Simulation summary

formula, system, functional, remark, ⁶⁷Zn C_Q [MHz], EFG tensor asymmetry
amorphous InGaZnO4 generated with a cooling rate of 270 K/ps, "Zn atom (neighbours O at 1.97, 1.99 and 2.07 Å; H at 1.63 Å; nearest metal Zn at 2.91 Å; 1.63 Å from the defect) at an O vacancy holding two H (charge +2; as one H on metal and a hydroxyl; the missing O was bonded to 2 In and 2 Zn; nearest metals Zn at 1.7 Å, Zn at 1.9 Å, In at 2.9 Å, In at 3.4 Å and Ga at 3.5 Å)", DFT-r2SCAN, such values missed their lab check; a learned potential made the glass; includes a lasting rearrangement of the glass, -17.9, 0.87